Computed values

| Compound | Symmetry | Method | Result |
|---|---|---|---|
| SrTl | Pm-3m | r²SCAN | volume-specific absorption cross-section σ_abs/V of a small sphere in H₂O (400–700 nm) 34 μm²/μm³; volume-specific absorption cross-section σ_abs/V of a small sphere in H₂O (700–1350 nm) 4.6 μm²/μm³ |
| Sr2PtAu | P21/m | r²SCAN | distance between the nearest platinum and gold atoms 2.87 Å; distance between the nearest strontium and platinum atoms 3.17 Å |
| C22H18N2O4 | P-1 | r²SCAN+rVV10 | distance between the nearest hydrogen and oxygen atoms 1.06 Å; distance between the nearest carbon and hydrogen atoms 1.08 Å; distance between the nearest carbon and oxygen atoms 1.23 Å; distance between the nearest carbon and nitrogen atoms 1.32 Å; nearest-neighbour C–C distance 1.33 Å |
| ScPd15Cu4 | P4/mmm | r²SCAN | average Bader volume of Sc 9.6 Å^3; average Bader volume of Pd 15.6 Å^3; average Bader volume of Cu 11.2 Å^3 |
| NiPtF2 | R-3m | r²SCAN+U+rVV10 | atomic volume 14.3 Å3/atom |
| Pb3In2Cl8 | C2/m | r²SCAN+rVV10 | distance between the nearest lead and chlorine atoms 2.84 Å; distance between the nearest indium and chlorine atoms 2.95 Å |
| TlCuFeF6 | C2 | r²SCAN+U | average Bader volume of Tl 31.8 Å^3; average Bader volume of Cu 9.2 Å^3; average Bader volume of Fe 7.4 Å^3; average Bader volume of F 15.5 Å^3 |
| RbAgPuS3 | Cmcm | r²SCAN+rVV10 | distance between the nearest silver and sulfur atoms 2.46 Å; distance between the nearest plutonium and sulfur atoms 2.72 Å; distance between the nearest rubidium and sulfur atoms 3.31 Å |
| Nb4Co5Bi5 | I-4 | r²SCAN | E_above_hull 67 meV per atom; E_coh 4.35 eV/atom; crystallographic density Dx 10.49 g/cm3; formation enthalpy with spin-orbit coupling 0.044 eV/atom |
| La4Si2Sb | I-42d | r²SCAN | electronic density of states N(EF) with SO coupling 0.93 per eV per atom |
| Ni3Zn2B | C2/m | r²SCAN | average Bader volume of Ni 10.8 Å^3; average Bader volume of Zn 11.4 Å^3; average Bader volume of B 7.0 Å^3 |
| V4Ge2C | Pbam | r²SCAN | germanium electric field gradient (Vzz) -11.1 ×10²¹ V/m²; quadrupole asymmetry parameter for germanium 0.30; absolute value of eQV_zz/h at the germanium nucleus 52.8 MHz; highest NQR transition frequency for Ge 8.73 MHz; carbon electric field gradient (Vzz) -0.22 ×10²¹ V/m²; quadrupole asymmetry parameter for carbon 0.40 |